oxygen vacancy in amorphous In–Zn–O (In:Zn = 5:1), Fermi level at the conduction band minimum, against ½O2
functional: DFT-r2SCAN
remark: a learned potential made the glass; not checked against measurements
standard deviation of the formation energy over sites, charge state +2: 0.55 eV

F occupying the oxygen site in a-InGaZnO₄ cooled from the melt at 270 K/ps, Fermi level at the conduction band minimum, against ½F2 and ½O2
functional: DFT-HSE06
remark: a learned potential made the glass; not checked against measurements; some of its traps are shallow in r2SCAN, and may ionise in a larger cell
standard deviation of the formation energy over sites, charge state -1: 0.49 eV

oxygen vacancy (V_O) in a-SnO₂, Fermi level at the conduction band minimum, against ½O2
functional: HSE06 (relaxed in HSE06)
remark: a learned potential made the glass; not checked against measurements; some of its traps are shallow in r2SCAN, and may ionise in a larger cell; at some sites another trap is over 1 eV lower
standard deviation of the formation energy over sites, charge state 0: 0.97 eV

Cl_i defect in amorphous In-Ga-Zn oxide, cation ratio In:Ga:Zn = 1:4:1, Fermi level at the conduction band minimum, against ½Cl2
functional: HISS
remark: a learned potential made the glass; not checked against measurements
standard deviation of the formation energy over sites, charge state -1: 0.58 eV